When an In atom (bonded to 6 O; 3.16 Å from the defect) at interstitial H (charge -1; as a hydroxyl; nearest metals In at 2.5 Å, In at 2.7 Å, In at 2.8 Å, In at 3.2 Å and In at 3.3 Å) in amorphous InGaZnO_x (In/Ga/Zn molar ratio 4/1/1) is calculated with DFT-r2SCAN (remark: such values missed their lab check, which had only other elements; a learned potential made the glass; metals trap two of the electrons, and in HSE06 such forms are almost never as stable as charge +1; includes a lasting rearrangement of the glass), the ¹¹⁵In NQCC (C_Q) is -109 MHz and the quadrupolar asymmetry parameter η_Q is 0.46.
We ran r²SCAN ΔSCF on the vacancy-Na pair (Va_Cd–Na_Cd) in CdTe (charge -1, atom: Te with 1 Te at 2.79 Å, 2 Cd at 2.91 Å and 1 Na at 3.08 Å, 2.4 Å from the defect) (remark: such values missed their lab check, which had only other elements) and found that its Te 3d initial-state CLS vs. defect-free bulk is 0.32 eV.
When an O atom (bonded to 3 In and 1 Ga; 2.60 Å from the defect) at an O vacancy holding one H (charge -1; as H on metal; the missing O was bonded to 3 In; nearest metals In at 2.1 Å, In at 2.6 Å, In at 2.6 Å, Ga at 2.6 Å and Ga at 3.1 Å) in amorphous InGaZnO_x (In/Ga/Zn molar ratio 2/1/3) is calculated with LAK on r²SCAN geometries (remark: such values missed their lab check; a learned potential made the glass; the structure isn't a minimum in HSE06; it may ionize in a larger cell; metals trap two of the electrons, and in HSE06 such forms are almost never as stable as charge +1), the C_Q (e²qQ/h) of ¹⁷O is 2.56 MHz.
We ran rev-vdW-DF2 on Ir(C2H4)2(acac) adsorbed on Ir(111) precovered with 2.5 acac per nm² (1.61 nm² cell, acac: acetylacetonate) and found that its net atoms-in-molecules (AIM) charge of the adsorbate is 0.00 e, its adsorption-induced work function change is -0.16 eV and its highest harmonic wavenumber of the adsorbate is 3102 cm⁻¹.
We ran rev-vdW-DF2//r²SCAN+rVV10 on the reaction Zr(PMe3)* + PMe3(g) → Zr(PMe3)2* at a top Zr atom (originally bonded to 6 F) on glassy ZrF₄ (simulation cell with a 1.39 nm² cross-section parallel to the surface) (remark: not checked against measurements; a state may be metastable; one site of one small amorphous model) and found that its ΔE_rxn for the ligand-uptake step is -0.69 eV.
We ran RPBE on Ir self-diffusion along the coincidence interface of Ir(111) with Ti-terminated TiN(111) (16:13 lattice match, 13.9° rotation, strains of 0.8% and 0.8% in TiN) (remark: the same calculation in r2SCAN missed its lab check; an idealized interface) and found that its Ir self-interstitial atom formation energy is 4.38 eV.
When 4H-SiC (P63mc) with a substitutional Be concentration of 3.0×10²¹/cm³ (6.25% of C lattice sites) (dopants: neutral and periodic, site: quasi-cubic, neighbors: 4 Si, lattice: undoped r2SCAN, site symmetry: 3m, SOC: off) is calculated with LAK on r²SCAN geometries (remark: not checked against measurements; another form is close in energy, and other methods may prefer it; the valence band edge is ill-defined), the computed first moment of the majority-spin Be p-derived in-gap band, measured from the VBM is 0.74 eV, the computed bottom of the majority-spin Be p level in the gap above the valence band edge is 0.18 eV, the computed E_top of the majority-spin Be p gap level − E_VBM is 1.08 eV, the electron occupancy of the spin-up (majority) Be p level in the gap is 97 % and the on-site Be contribution to the majority-channel Be p state in the forbidden gap is 29 %.
When gaseous GeCl3(NSi2H6) (name: trichloro(disilylamino)germane) is calculated with binary-encounter-Bethe (BEB) theory on G0W0 levels//ωB97X-D3(BJ) (remark: not checked against measurements), the total electron-impact ionization cross section at 12 eV is 0.165 Å², the total electron-impact ionization cross section at 15 eV is 2.85 Å², the total electron-impact ionization cross section at 20 eV is 8.74 Å², the total electron-impact ionization cross section at 30 eV is 16.7 Å², the total electron-impact ionization cross section at 50 eV is 22.4 Å² and the total electron-impact ionization cross section at 70 eV is 23.2 Å².
We ran HSE06-D3(BJ) on r²SCAN+rVV10 geometries on a bilayer of MoSiGeN4 (N-Si-N-Mo-N-Ge-N from the bottom) on MoSi2N4 midway between AbBcBbA BaAcAaB and AbBcBbA CbBaBbC stacking (site order bottom to top, uppercase = anion, coherently strained layers) (remark: not checked against measurements) and found that its ΔV (top vacuum − bottom vacuum) is -587.9 mV.
When Mg at the Mo/TaN coincidence phase boundary, (110) plane of Mo against the N-terminated (0001) plane of WC-type TaN (area per solute 1.05 nm², supercell with 15:14 surface cells, rotation angle 0.4°, in-plane strains in TaN of 1.4% and -0.7%) is calculated with DFT-PBEsol (remark: not checked against measurements; an idealized interface, with no sites tried inside the TaN), the minimum segregation energy over all sites, relative to a substitutional site in bulk Mo (negative if bound) is -0.92 eV.
When the aqueous oxidation of the Ge-Ge bond of Ge(GeH3)2(OH)-GeH3 (a cluster model of germanium) by H2SO5 (3 further explicit waters, etchant at 1 mol/L, its parts already together, one-step oxidation) is calculated with ωB97M-V/SMD//B3LYP-D4 (remark: this method missed its lab check; the change with temperature is unreliable; B3LYP-D4 and ωB97M-V disagree, so the saddle may be misplaced; probably too high, as this functional overestimates saddles with a long O-O bond; ωB97M-V's barriers for Ge and SiGe are far above those from measured etch rates), the overall free-energy barrier ΔG‡ (80 °C, largest climb from the reactants or any earlier minimum) is 117.9 kJ mol⁻¹, the decadic logarithm of the Eyring–Polanyi rate per bond in s⁻¹ at 80 °C with the pre-formed etchant complex at 1 mol dm⁻³ is -4.6, the overall free-energy barrier ΔG‡ (130 °C, largest climb from the reactants or any earlier minimum) is 127.2 kJ mol⁻¹ and the decadic logarithm of the Eyring–Polanyi rate per bond in s⁻¹ at 130 °C with the pre-formed etchant complex at 1 mol dm⁻³ is -3.6.
When the aqueous reaction HOCl + H16Si10 (SMILES [SiH2]1[SiH]2[SiH2][SiH]3[SiH2][SiH]1[SiH2][SiH]([SiH2]2)[SiH2]3) → HCl + H16OSi10 (SMILES O[Si]12[SiH2][SiH]3[SiH2][SiH]([SiH2][SiH]([SiH2]3)[SiH2]1)[SiH2]2) (solutes in molecular (undissociated) form, 1 M in pure water, implicit solvation only) is calculated with ωB97M-V/C-PCM//B3LYP-D4 (remark: checked against only a few measurements), the ΔG_rxn at 25 °C is -310.3 kJ mol⁻¹.
When m-phase Hf₀.₅Zr₀.₅O₂ (P21/c) containing strontium at 3.12% and tungsten at 3.12% of all cations (fully relaxed, single Hf₁₅Zr₁₅SrWO₆₄ SQS) is calculated with DFT-PBEsol (remark: not checked against measurements), the shortest pseudocubic lattice parameter is 5.126 Å, the intermediate pseudocubic lattice parameter is 5.205 Å and the length of the longest pseudocubic cell edge is 5.282 Å.
When vacancy-mediated La diffusion in TiC in Fm3̄m, cubic (on the Ti sublattice, in a pair with one Ti vacancy) is calculated with DFT-r2SCAN, the Bader charge on La in the most stable configuration is 1.32 e, the μ(La) in the lowest-energy state is 0 μB, the ground-state relaxation volume is 9.6 Å^3, the shortest La-C distance in the lowest-energy state is 2.40 Å and the shortest La-Ti distance in the lowest-energy state is 2.99 Å.
When Ge_In at the In core of the 90° Shockley partial dislocation in InP in F4̄3m, cubic (Burgers vector 1/6⟨112⟩, line along ⟨110⟩, glide plane (111), core structure: glide set, with the double-period reconstruction, one defect per 16.7 Å of line) is calculated with HSE06 on r²SCAN geometries (remark: the same calculation in r2SCAN missed its lab check in Si; includes the potential of a charged line, which depends on the cell), the E_b to the dislocation (E_b > 0 attractive), E_F − E_VBM = 0.82 eV is 0.93 eV and the E_b to the dislocation (E_b > 0 attractive), E_F − E_VBM = 1.35 eV is 0.93 eV.
We ran DFT-r2SCAN on an unsupported nanowire of diameter 1.36 nm with its axis along [100], made of TiSi₂ in Cmcm, orthorhombic (36 atoms per unit cell, composition Ti₁₂Si₂₄) and found that its N_broken/N_bulk for bonds no longer than 3.1 Å in the ideal cut is 17 % and its fraction of atoms with CN < CN_bulk in the ideal bulk-truncated structure is 53 %.
We ran r²SCAN with HSE06 band edges on Ag at an interstitial site (Agᵢ) in paratellurite (TeO₂) (remark: a lower state may be missing) and found that its ZPL of the conduction-band-to-defect transition (initial charge state +2) is 3.37 eV, its relaxation energy E_rel (electron capture, initial charge +2) is 1.09 eV, its average phonon energy ⟨ħω⟩ for electron trapping at a defect of charge +2 is 45 meV, its classical energy barrier to non-radiative electron capture by the defect in charge state +2 is 1.20 eV and its 300 K emission peak width (FWHM) for capture of a CBM electron by the +2 charge state is 0.62 eV.
We ran HSE06 on r²SCAN geometries on a Zn atom (neighbours O at 1.89, 1.95, 2.02 and 2.06 Å; nearest metal In at 3.03 Å; 2.35 Å from the defect) at interstitial H (charge +1; as a hydroxyl; nearest metals Zn at 2.4 Å, Zn at 2.4 Å, In at 2.7 Å, In at 2.9 Å and Ga at 3.0 Å) in amorphous InGaZnO_x (In/Ga/Zn molar ratio 3/1/1) (remark: such values missed their lab check; a learned potential made the glass) and found that its ⁶⁷Zn quadrupole coupling constant (C_Q) is 31.5 MHz and its quadrupolar asymmetry parameter η_Q is 0.10.
We ran r²SCAN+rVV10 on the reaction P-O + CH3OH → P-OCH3 + H-O of one molecule with one P-O bond in Si₃₂P₄O₇₄ model of phosphosilicate glass with one phosphorus atom per eight silicon atoms (1.59 Å P–O bond, the one site taken for a low TS, attacked P neighbours 4 O, leaving O neighbours 1 P and 1 Si, 136° to the bond, TS configuration) (remark: the glass is a bond-switching model; the highest of 2 saddles; the H passes by way of another atom; a higher saddle may lie on the way) and found that its imaginary wavenumber ν̃‡ with the spectator glass atoms fixed is 1057 cm⁻¹, its separation between the P under attack and the departing O is 1.65 Å, its d(P–O) between the attacked atom and the O from the molecule is 1.92 Å, its separation between the incoming molecule's O and the transferred H is 1.28 Å and its distance between the leaving O and the transferred H is 3.27 Å.
When the gas-phase ligand exchange Mo((CH3)3CN)2Cl2 + SiH3N(CH3)2 → Mo((CH3)3CN)2(N(CH3)2)Cl + SiH3Cl is calculated with PW6B95-D3(BJ)//ωB97X-D3(BJ) (remark: not checked against measurements), the enthalpy change of the reaction at 298 K is 6.2 kJ mol⁻¹.
We ran DD-r²SCAN on Al on Si's site next to interstitial C in 4H-SiC in P63mc (in its lowest form at each charge) (remark: not checked against measurements) and found that its lowest principal elastic dipole moment at charge +1 and E_F = E_v (positive sign: defect expands the lattice) is 14.6 eV, its intermediate principal value of the force dipole tensor (elastic dipole, positive for dilation of the crystal) in the +1 charge state, E_F at the valence band top is 18.6 eV and its largest eigenvalue of the defect force-dipole tensor at charge +1, with the Fermi level at the valence band edge (positive when the defect expands the lattice) is 28.0 eV.
When S on O's site next to a vacancy of O in monoclinic HfO2 in P21/c (on the O site with 3 Hf neighbours at a mean 2.08 Å and the O site with 3 Hf neighbours at a mean 2.08 Å, net spin 0 μB at charge +2 and 1 μB at charge +1, in a metastable form at charge +1) is calculated with HISS (remark: it has rearranged away from the named sites; such values missed their lab check), the vertical transition energy for radiative electron capture, initial charge state +2 is 0.50 eV and the vertical defect-to-conduction-band transition energy, initial charge +1 is 2.85 eV.
When the Mg-Al pair (Mg_Si–Al_Si) in β-Si₃N₄ in P6₃/m, hexagonal (charge 0, spin 1/2, about C1 symmetry, nucleus: N with 2 Si at 1.63 to 1.66 Å and 1 Mg at 1.92 Å, 3.07 Å from the atom with the most spin) is calculated with PBEsol on HSE06 geometries, the a_iso(¹⁴N) is 2.38 MHz, the ¹⁴N anisotropic hyperfine constant b (A∥ = a + 2b) is 2.11 MHz, the ¹⁴N nuclear quadrupole coupling constant is 1.23 MHz and the net spin within the atom's Voronoi cell is 0.043 electrons.
When B–O hydrolysis assisted by NH₃(aq) in borosilicate glass modeled as the BF₂–OSi(OH)₃ cluster (plus 3 explicit H2O, etchant conc. 1 M, proceeding associatively) is calculated with ωB97M-V/SMD//B3LYP-D4 (remark: this method missed its lab check; no saddle was found, so a constrained structure stands in for it), the Gibbs energy ΔG of the B–O bond-breaking transition state TS3 at 25 °C referenced to infinitely separated reactants is 6.4 kJ mol⁻¹.
When the amorphous phase of Ru₆₀Al₁₅N₂₅ (amorphized by a melt-quench cycle) is calculated with r²SCAN on PBEsol geometries (remark: its elements have begun to separate, so it may depend on the cell's size; a learned potential made the glass), the density of states at the Fermi energy N(E_F) is 0.66 states/(eV atom).
We ran LAK on r²SCAN geometries on an O atom (bonded to 1 In, 1 Ga and 2 Zn; 3.25 Å from the defect) at an O vacancy (charge 0; the missing O was bonded to 2 In and 2 Zn; nearest metals Zn at 1.6 Å, In at 1.9 Å, In at 2.4 Å, Zn at 2.6 Å and Ga at 3.3 Å) in amorphous InGaZnO_x (In/Ga/Zn molar ratio 1/1/2) (remark: such values missed their lab check; a learned potential made the glass) and found that its C_Q (e²qQ/h) of ¹⁷O is 1.76 MHz.
When the 14 O atoms (those within 4 Å of the defect) at an O vacancy (charge +2; the missing O was bonded to 4 Ga; nearest metals Ga at 2.1 Å, Ga at 2.1 Å, Ga at 2.3 Å, Ga at 2.4 Å and Ga at 3.1 Å) in Ga₂O₃ in the amorphous phase is calculated with DFT-r2SCAN (remark: not checked against measurements; a learned potential made the glass; without the cell's charged background, about 0.2 eV higher per unit of positive charge), the mean initial-state O 1s core-level shift (CLS) in binding energy vs. the same atoms without the defect is 0.46 eV.
We ran r²SCAN on HSE06 geometries on Y on Al's site next to a vacancy of O in alpha-Al2O3 in R-3c (charge -1, spin 1/2, about C1 symmetry, nucleus: Al with 5 O at 1.82 to 2.05 Å, 2.7 Å from the atom with the most spin) and found that its ²⁷Al nuclear quadrupole coupling constant (NQCC) is -10.7 MHz and its net spin within the atom's Voronoi cell is 0.229 electrons.
We ran optB88-vdW//rev-vdW-DF2 on the Mo₃Si(110) surface reaction HCO* → CH* + O* (Si-terminated slab, 17.7 at./nm² of preadsorbed Si) (1.35 nm² of surface per periodic cell) (remark: the same calculation in rev-vdW-DF2 missed its lab check on clean surfaces' barriers; the surface itself rearranges; the search may have missed a lower arrangement of the layer) and found that its E_a from the adsorbed reactant is 0.38 eV and its change in transition-state energy from the clean surface, with both energies relative to the gas is -0.28 eV.
We ran DFT-r2SCAN on an ordered alloy with silicon at a site fraction x = 1/16 on the copper sublattice of Cu in Fm3̄m, cubic (neutral Cu₁₅Si cell of space group Im-3m, uniaxial tension along [110], other stress components relaxed) and found that its transverse strain ε_[001] under an applied tensile strain of 10% is -10.7 %.
When the elementary step AlH(CH₃)I* → AlH(CH₃)* + I* on the Al/Cu-terminated η2-CuAl(001) surface, with cell axes ordered b < c < a is calculated with optB88-vdW//rev-vdW-DF2 (remark: this method puts whole depositions too far uphill), the ΔE_r (each adsorbed species calculated separately) is -0.11 eV.
We ran G0W0@ωB97X-D3(BJ)//ωB97X-D3(BJ) on gaseous W(CO)5(NMe3) (name: pentacarbonyl(trimethylamine)tungsten) (remark: not checked against measurements) and found that its electron binding energy of occupied level 1, numbered downward from the highest with degenerate levels taken together is 7.3 eV, its electron binding energy of occupied level 2, numbered downward from the highest with degenerate levels taken together is 7.8 eV, its electron binding energy of occupied level 3, numbered downward from the highest with degenerate levels taken together is 11.1 eV, its electron binding energy of occupied level 4, numbered downward from the highest with degenerate levels taken together is 13.5 eV, its electron binding energy of occupied level 5, numbered downward from the highest with degenerate levels taken together is 13.7 eV and its electron binding energy of occupied level 6, numbered downward from the highest with degenerate levels taken together is 13.8 eV.